Simulation summary

Task: estimate the DFT-HSE06 result for a W substitutional on Hf in baddeleyite-type hafnia (minimum-energy configuration at every charge state) (remark: not checked against measurements).
Answer: trace of the relaxation volume tensor for q = +2, E_F at the VBM -4.7 Å3, V_rel (q = +2, E_F = CBM) -4.6 Å3, strain derivative of the defect formation energy, dE_f/dε, for biaxial tension in the (001) plane, q = +2, E_F at the VBM 161 meV/% and slope of defect formation energy vs. tensile strain, uniaxial stress along [100], charge +2, Fermi level at the valence band edge 103 meV/%

Task: estimate the DFT-HSE06 result for the H interstitial complexed with a C antisite on the Si site in 4H-silicon carbide (P63mc) (minimum-energy configuration at every charge state) (remark: not checked against measurements).
Answer: defect relaxation volume for q = 0 -2.9 Å3, strain derivative of the formation energy in charge state 0 under tensile biaxial strain in the (001) plane 5 meV/%, strain derivative of the defect formation energy for uniaxial stress along [100] (tensile strain positive), charge state 0, minimum over defect orientations -57 meV/% and maximum ∂E_form/∂ε over orientations, uniaxial tension along [100] with lateral relaxation, charge state 0 119 meV/%